DFT results

RPBE on rescaled r2SCAN geometries gives one oxygen atom introduced into the amorphous Pd80Si20 structure (mean over cells, most stable site half filled in equilibrium with ideal triplet O2 gas) (remark: not checked against measurements; a learned potential made the glass) a decadic logarithm of the 25 °C gas pressure in bars of -4.1, a decadic logarithm of the 100 °C gas pressure in bars of -1.5 and a decadic logarithm of the 400 °C gas pressure in bars of 3.0. PBEsol on rescaled r2SCAN geometries predicts that one argon atom introduced into the amorphous Ta2N structure (mean over cells, most stable site half filled in equilibrium with ideal Ar gas) (remark: not checked against measurements; the glass itself settled at a site, which makes this unsure; a most stable site has a host atom moved to another place, and a lower one may have been missed; a site's energy may be too low, if the glass itself settled; a learned potential made the glass) has a decadic logarithm of the 25 °C gas pressure in bars of 65.0, a decadic logarithm of the 100 °C gas pressure in bars of 53.3 and a decadic logarithm of the 400 °C gas pressure in bars of 32.4.